Computed values

At the r2SCAN level, an O atom (bonded to 2 In and 2 Ga; 2.65 Å from the defect) at an O vacancy holding one H (charge +1; as H on metal; the missing O was bonded to 1 In, 1 Ga and 2 Zn; nearest metals In at 2.0 Å, Zn at 2.1 Å, Zn at 2.3 Å, Ga at 2.5 Å and In at 3.6 Å) in amorphous In-Ga-Zn oxide (In:Ga:Zn = 3:2:1) (remark: such values missed their lab check; a learned potential made the glass; includes a lasting rearrangement of the glass) shows an oxygen-17 quadrupolar coupling C_Q of 4.81 MHz and an asymmetry parameter of the nuclear quadrupole interaction of 0.54.

According to r2SCAN, an O atom (bonded to 2 Ga and 1 Zn; 3.14 Å from the defect) at interstitial H (charge -1; as H on metal; nearest metals Zn at 1.5 Å, Zn at 2.0 Å, Zn at 2.7 Å, Zn at 2.8 Å and Zn at 3.0 Å) in non-crystalline Ga-Zn oxide of metal composition Ga:Zn = 1:5 (remark: such values missed their lab check; a learned potential made the glass; usually not the lowest form at this charge) has an oxygen-17 quadrupolar coupling C_Q of 5.22 MHz and an asymmetry parameter of the nuclear quadrupole interaction of 0.63.

At the HSE06 on r2SCAN geometries level, an O atom (bonded to 3 In and 1 Ga; 2.72 Å from the defect) at an O vacancy (charge +2; the missing O was bonded to 3 In; nearest metals In at 2.2 Å, In at 2.5 Å, In at 3.1 Å, Ga at 3.5 Å and In at 3.5 Å) in amorphous phase of In-Ga-Zn-O with 3:1:1 cation stoichiometry (remark: such values missed their lab check; a learned potential made the glass) shows an oxygen-17 quadrupolar coupling C_Q of 3.57 MHz.

According to LAK on r2SCAN geometries, an O atom (bonded to 3 Ga; 3.50 Å from the defect) at interstitial H (charge +1; as a hydroxyl; nearest metals Zn at 2.5 Å, Ga at 2.5 Å, Ga at 2.6 Å, Zn at 2.6 Å and Ga at 2.7 Å) in amorphous phase of In-Ga-Zn-O with 1:4:1 cation stoichiometry (remark: such values missed their lab check; a learned potential made the glass; the sign means little, as η is near 1) has an oxygen-17 quadrupolar coupling C_Q of 5.26 MHz.

At the r2SCAN level, an O atom (bonded to 2 Ga and 1 Zn; 2.67 Å from the defect) at an O vacancy (charge +2; the missing O was bonded to 2 Ga and 1 Zn; nearest metals Ga at 2.5 Å, Zn at 2.7 Å, Ga at 2.7 Å, Ga at 2.9 Å and Ga at 3.1 Å) in amorphous phase of In-Ga-Zn-O with 1:2:1 cation stoichiometry (remark: such values missed their lab check; a learned potential made the glass) shows an oxygen-17 quadrupolar coupling C_Q of 5.80 MHz and an asymmetry parameter of the nuclear quadrupole interaction of 0.30.

At the r2SCAN level, an O atom (bonded to 2 In and 1 Zn; to 3 In and 1 Zn without the defect; 3.90 Å from the defect) at an O vacancy holding one H (charge +1; as H on metal; the missing O was bonded to 3 In and 1 Zn; nearest metals In at 2.2 Å, In at 2.3 Å, Zn at 2.7 Å, In at 2.7 Å and Zn at 3.6 Å) in amorphous phase of In-Ga-Zn-O with 10:1:1 cation stoichiometry (remark: such values missed their lab check; a learned potential made the glass) shows an oxygen-17 quadrupolar coupling C_Q of 3.84 MHz and an asymmetry parameter of the nuclear quadrupole interaction of 0.42.

According to LAK on r2SCAN geometries, an O atom (bonded to 1 In and 3 Ga; 3.90 Å from the defect) at interstitial H (charge -1; as a hydroxyl; nearest metals Ga at 2.4 Å, Ga at 2.6 Å, In at 2.6 Å, Ga at 2.7 Å and In at 3.0 Å) in non-crystalline In-Ga oxide of metal composition In:Ga = 1:2 (remark: such values missed their lab check; a learned potential made the glass; metals trap two of the electrons, and in HSE06 such forms are almost never as stable as charge +1) has an oxygen-17 quadrupolar coupling C_Q of 2.46 MHz.

At the r2SCAN level, an O atom (bonded to 2 Ga and 2 Zn; 3.26 Å from the defect) at interstitial H (charge +1; as a hydroxyl; nearest metals Zn at 2.3 Å, Ga at 2.5 Å, Ga at 2.6 Å, Zn at 2.7 Å and Ga at 3.1 Å) in amorphous phase of In-Ga-Zn-O with 1:3:6 cation stoichiometry (remark: such values missed their lab check; a learned potential made the glass) shows an oxygen-17 quadrupolar coupling C_Q of -4.03 MHz and an asymmetry parameter of the nuclear quadrupole interaction of 0.34.